Computed values

## CaFe2O4-type O4SrY2
r2SCAN for the defects, against the other code's G0W0 band edges results
p-type doping limit above G0W0's valence-band top: 1.30 eV
n-type doping limit below G0W0's conduction-band bottom: 0.58 eV

## LaRh3Pb2 (space group P6/mmm)
r2SCAN results
net moment: 0.00 μB/atom

## cubic In26N27Rh (space group F-43m)
r2SCANh results
density: 6.92 g/cm³
energy above competing phases: 103 meV/atom

## monoclinic Mg3Se2Te (space group Cc)
G0W0@r2SCAN, before the exciton results
computed band gap by G0W0, before the exciton: 4.13 eV

## Y5Ag2Bi (space group I4/mcm), (102) surface
r2SCAN+rVV10 results
surface energy: 1.20 J/m2

## Li16Mn7WTe8O48 (space group P1)
r2SCAN+U results
shear modulus: 91 GPa
Young's modulus: 228 GPa

## Bi2GeTe4 (space group R3m)
r2SCAN+D4 results
density: 7.20 g/cm³
energy above competing phases: 35 meV/atom
measured: Bi2GeTe4 (hexagonal, R-3m): density 7.54 g/cm³

## ZrV2N (space group P4/nmm), (001) surface
r2SCAN results
remark: on (001), N next to Zr, H to N
energy of NH3's fragments side by side in r2SCAN: 0.12 eV

## Y2Cu2Zn (space group Immm)
r2SCAN+rVV10 results
energy of formation: -0.28 eV/atom

## Y3Sc2Ge3 (space group P63/mcm), (11-22) surface
r2SCAN results
surface energy: 1.27 J/m2

## monoclinic NaO8P2Sb (space group C2/m), neutral V_{Sb} defect, Sb-rich chemical potentials
r2SCAN+rVV10 results
defect formation energy: 11.28 eV

## pyrite-type Se2Zn (space group Pa-3)
r2SCAN+rVV10 results
shear modulus: 33 GPa
Young's modulus: 86 GPa

## trigonal Al24C32ClHf16 (space group P3m1), spin polarisation off
r2SCAN results
density: 7.20 g/cm³
cohesive energy: 6.47 eV/atom
states at Fermi level: 0.101 per eV per atom

## SrPdBi2 (space group Immm)
r2SCAN+rVV10 results
net moment: 0.00 μB/atom

## tetragonal CeIn6Zr(113) slab (space group P4/mmm)
PBEsol results
work function: 3.80 eV

## Pd2Cu (space group I4/mmm)
r2SCAN results
net moment: 0.00 μB/atom